| Formula | System | Method | Remark | Binding energy to a neighbouring Zr vacancy (positive if they attract) [eV] |
|---|---|---|---|---|
| Zr-site Au in amorphous Ru$_{50}$Zr$_{50}$ | mean across local environments, one per site | RPBE on r2SCAN geometries | not checked against measurements; a learned potential made the glass; only 1 site gave a value; sites were chosen for an easy hop of the host's atom | 0.16 |